Simulation summary

intermetallic Ag$_{4}$Cu$_{3}$Al(11-20) (#160), 7.0 Å film / r²SCAN / mean distance to the closest neighbouring atom 2.570 Å / geometric slab thickness excluding atomic radii 5.825 Å / minimum atomic pair distance r$_{min}$ 2.380 Å
Hf$_{2}$TiGeO$_{8}$ (#10), neutral $\mathrm{V_{O}}$ center (next to 2 Ge and 1 Hf), 24-atom cell, from the pure elements / HSE06 / ΔE$_{f}$ 5.20 eV
intermetallic Ru$_{2}$AgCu$_{3}$ (#38) / r²SCAN / volume 13.4 Å^3/atom
intermetallic ZrMnPt$_{2}$ (#139) / PET-OMat-S (machine-learned potential) / elastic stiffness coefficient c$_{44}$ 89.29 GPa / Poisson's ratio from the Hill-averaged bulk and shear moduli 0.292 / polycrystalline longitudinal sound velocity 3.933 km s⁻¹ / S-wave velocity of the polycrystalline material 2.130 km s⁻¹ / Debye temperature derived from elastic moduli 279.0 K
intermetallic MgMoPd$_{6}$ (#123), neutral $\mathrm{Mo_{Pd}}$ center (next to 2 Mg, 2 Mo and 8 Pd), 32-atom cell, from the pure elements / GGA-PBEsol / ΔE$_{f}$ 0.91 eV
NbSi3C4 (Pm), neutral C-on-Si antisite (site 1 of 6), 32-atom cell / r²SCAN / DOS near E$_{F}$ (about ±0.4 eV) 0.200 states/eV per atom
Ca5ZnO6 (C2/m) / vdW-DF3-opt2 / CBM effective mass 0.40 m₀
ilmenite NiTiO3 (R-3), Bi substituting for Ti, 25% Bi / PBEsol+U (remark: not the ground state) / total magnetization of the cell 7 μB / highest spin moment of any atom 1.789 μB